Simulation summary

methylated amorphous SiO2 (a model of SiOCH), with 2.8 Si-CH3 and 1.4 OH per nm², carrying the product of O-H* + Ru(cymene)(chd) → O-Ru(cymene)(chd·H)*, reaction Ru(cymene)(chd·H)* + H2 → RuH(cymene)* + chd·H2, 1.45 nm² periodic slab, gas held at 10 Pa | transition-state theory on HSE06-D3(BJ)//r2SCAN+rVV10 (remark: not checked against measurements; a higher saddle may lie on the way; a lower path may exist; one patch of a glass that a learned potential made; the slab may have a lower form) | Arrhenius activation energy referenced to the adsorbed state at 250 °C: 0.55 eV | log10 of the rate constant from the adsorbed state in s⁻¹ at 250 °C: 6.4 | base-10 logarithm of the reverse rate coefficient in s⁻¹ at 250 °C: 7.1 | log10 of the reaction probability at 250 °C: -6.5